Calculated properties

With r2SCAN+rVV10, we obtain for K2PdBr2Cl2 (space group Cmmm) an energy above hull (E_hull) of 0.0 meV/atom, an atomization energy per atom of 3.19 eV/atom and a calculated density of 3.30 g/cm3.

Calculations on Ti₂VGa (space group No. 40) with r2SCAN yield a B_0 of 122 GPa.